Simulation summary

Mg8Au3Sn2 (space group Cmmm), (110) surface, 7.6 Å film; TM; mean density of states in a window of roughly ±0.2 eV centred on EF: 0.483 states/eV per atom
PuIn(110) (space group P4/mmm, No. 123), film 8.8 angstroms in thickness; r²SCAN+SOC (remark: doubtful: differences from other cells or methods may come from unequal k-meshes, smearings or other settings); mean density of states in a window of roughly ±0.2 eV centred on EF: 1.658 states/eV per atom; largest atomic spin magnetic moment: 5.451 μB; max. abs. orbital moment on a single atom: 1.594 μB
HfTiS₂Se₂ (space group C2/m, No. 12), atomically thin sheet, 4-layer stack; LDA; mean density of states in a window of roughly ±0.2 eV centred on EF: 0.132 states/eV per atom
PdNi₄(100) (space group C2/m, No. 12), film 3.6 angstroms in thickness; PBEsol+SOC; mean density of states in a window of roughly ±0.2 eV centred on EF: 2.046 states/eV per atom; largest atomic spin magnetic moment: 0.802 μB; max. abs. orbital moment on a single atom: 0.113 μB
DyNiSb₂ (space group P4/nmm, No. 129); MS-PBEl; mean density of states in a window of roughly ±0.2 eV centred on EF: 1.005 states/eV per atom; near-EF spin polarization: -45.22 %; largest atomic spin magnetic moment: 4.539 μB
Sc₃AsTe(010) (space group P2₁/m, No. 11), film 7.9 angstroms in thickness; r²SCAN+rVV10; mean density of states in a window of roughly ±0.2 eV centred on EF: 0.861 states/eV per atom
LaPdGe₂(001) (space group Cmcm, No. 63), film 8.8 angstroms in thickness; r2SCAN; mean density of states in a window of roughly ±0.2 eV centred on EF: 0.440 states/eV per atom
Zr₂ZnAl, (010) slab, around 8 Å in thickness, indices relative to the ordered structure's axes, outermost Al exchanged for Ga; HSE06; mean density of states in a window of roughly ±0.2 eV centred on EF: 0.804 states/eV per atom
LaCuRhGe2 (space group I-4m2); HSE03; mean density of states in a window of roughly ±0.2 eV centred on EF: 0.555 states/eV per atom
Ag₈Al(001) (space group I4/mmm, No. 139), film 8.1 angstroms in thickness; r²SCAN+SOC (remark: doubtful: the k-mesh, or the interpolation on it, may be too coarse); mean density of states in a window of roughly ±0.2 eV centred on EF: 0.363 states/eV per atom
Zr₃Ir₂AuAl₃(101̄0) (space group P6̄2m, No. 189), film 18.9 angstroms in thickness; r²SCAN+SOC; mean density of states in a window of roughly ±0.2 eV centred on EF: 0.430 states/eV per atom
YScCu (space group I4mm, No. 107); PBEsol; mean density of states in a window of roughly ±0.2 eV centred on EF: 1.407 states/eV per atom; average Fermi velocity: 1.872 10⁵ m/s; Voigt–Reuss–Hill shear modulus: 30.24 GPa; Hill-averaged Young's modulus: 78.52 GPa; elastic stiffness c11: 95.26 GPa; elastic stiffness c12: 53.59 GPa
Mn2Fe3Co2, (110) film, about 11 Å thick (on the ordered crystal's own axes); r2SCAN (remark: doubtful: the cell isn't fully relaxed); mean density of states in a window of roughly ±0.2 eV centred on EF: 0.665 states/eV per atom; near-EF spin polarization: -29.94 %; largest atomic spin magnetic moment: 3.782 μB
Cr₂Rh₃Zn (space group P4/mmm, No. 123); HSE12s; mean density of states in a window of roughly ±0.2 eV centred on EF: 0.417 states/eV per atom; near-EF spin polarization: 45.68 %; largest atomic spin magnetic moment: 3.336 μB
Mn₂IrAl(110) (space group F4̄3m, No. 216), film 8.3 angstroms in thickness; r2SCAN; mean density of states in a window of roughly ±0.2 eV centred on EF: 0.412 states/eV per atom; near-EF spin polarization: 4.04 %; largest atomic spin magnetic moment: 4.191 μB
Zr₄AuIn₃(110) (space group P4/mmm, No. 123), film 11.0 angstroms in thickness; HSE06; mean density of states in a window of roughly ±0.2 eV centred on EF: 0.745 states/eV per atom